Calculated properties

Calculations on Zr3Si2 in P4/mbm with DFT-PBE yield an elastic shear modulus of 88 GPa and a modulus of elasticity in tension of 217 GPa.
Calculations on BaIn2Se4 in #97 with DFT-r2SCAN yield a volume of 31.9 A^3/atom.
With DFT-HSE06, we obtain for Cd3V2O8 in C2/m a computed minimum direct band gap of 4.21 eV.
With DFT-r2SCAN, we obtain for Mo3Sb in Pm-3n a volume of 16.5 A^3/atom.
With r²SCAN+rVV10, we obtain for TlAl3Te5 in #4 a heat of formation of -0.49 eV/atom.
With r²SCAN+rVV10, we obtain for cesium tetraiodogallate in #216 a magnetic moment per atom of 0.00 μB per atom.
With the RPA on the volume (on PBEsol's orbitals), we obtain for LiAlC in #62 an equilibrium volume V0 within the random phase approximation (RPA) of 10.14 A^3/atom.
Calculations on CaCu5-type ThFe5 with DFT-r2SCAN yield a max. atomic moment of 2.69 μB, a saturation magnetization of 1.47 T, an absolute value of the spin polarization at EF of 59 % and an E(lowest non-FM order) − E(FM) of 132 meV per magnetic atom.
With DFT-r2SCAN, we obtain for V2O(BO3) in #62 a max. atomic moment of 1.82 μB, a saturation magnetization of 0.00 T, an absolute value of the spin polarization at EF of 0.0 % and an E(lowest non-FM order) − E(FM) of -43 meV per magnetic atom.
With DFT-r2SCAN, we obtain for Mg4Au2P3 in #166 a heat of formation of -0.35 eV/atom.
Calculations on Ir3Pt2B3 in #160 with DFT (LDA) yield a magnetic moment per atom of 0.00 μB per atom.
Calculations on GdScRu6C2 in Fm-3m with DFT-r2SCAN yield a volume of 13.8 A^3/atom.